DFT results

When the band of the O-H stretch of weakly hydrogen-bonded OH bonded to B (one mode per cell) at the reacting site before the step B-O-H* + HfCl4 → B-O-HfCl3* + HCl (earlier: BCl3 binds at O-H and loses Cl as HCl, then H2O replaces the grafted group's Cl with OH, releasing HCl (twice)) on alpha-cristobalite SiO₂ (101) surface carrying 4.9 × 10¹⁴ single silanols/cm² (lateral cell size 1.6 nm²) is calculated with r²SCAN+rVV10 (remark: such values missed their lab check in r2SCAN+rVV10; rough for a hydrogen-bonded group), the Morse-estimated fundamental ν01 is 3540 cm^-1.
When the band of the O-H stretch of hydrogen-bonded OH bonded to three Al (the 2nd highest in wavenumber of 3 such; one mode per cell) at the reacting site after the step O-H* + SiMe3(NMe2) → O-SiMe3* + HNMe2 on hydroxylated α-Al₂O₃(11̄02) (4.1 terminal OH/nm², 4.1 bridging OH/nm²) (lateral cell size 1.2 nm²) is calculated with r²SCAN+rVV10 (remark: such values missed their lab check in r2SCAN+rVV10; the product may have lower forms; rough for a hydrogen-bonded group), the Morse-estimated fundamental ν01 is 2608 cm^-1.
We ran r²SCAN+rVV10 on the band of the O-H stretch of hydrogen-bonded OH bonded to Ga and In (the lower in wavenumber of 2 such; one mode per cell) at the reacting site after the step O-H* + MoO2Cl2 → O-MoO2Cl* + HCl on amorphous InGaZnO4 with 6.9 OH per nm² (1.2 nm² cell) (remark: such values missed their lab check in r2SCAN+rVV10; one small patch, and a learned potential made the glass; the product may have lower forms; rough for a hydrogen-bonded group) and found that its Morse-estimated fundamental ν01 is 2999 cm^-1.
We ran r²SCAN+rVV10 on the band of the antisymmetric N-H stretch of NH2 bonded to Mo (mixed with the antisymmetric N-H stretch of weakly hydrogen-bonded NH2 bonded to Si; one mode per cell) at the reacting site after the step N-MoF5* + NH3 → N-MoF4(NH2)* + HF (earlier: MoF6 binds at N-H and loses F as HF; one surface proton had also moved) on β-Si3N4(0001) with 6.0 NH2 and 6.0 NH per nm² (1.5 nm² cell) (remark: such values missed their lab check in r2SCAN+rVV10; the product may have lower forms; rough for a hydrogen-bonded group) and found that its Morse-estimated fundamental ν01 is 3458 cm^-1.
When the band of the O-H stretch of weakly hydrogen-bonded OH bonded to Hf and Si (one mode per cell) at the reacting site after the step O-H* + HfCl4 → O-HfCl3* + HCl on OH-terminated 4H-SiC(0001) (one OH per surface Si atom) (lateral cell size 1.0 nm²) is calculated with r²SCAN+rVV10 (remark: an idealized termination; the product may have lower forms; rough for a hydrogen-bonded group), the Morse-estimated fundamental ν01 is 3385 cm^-1.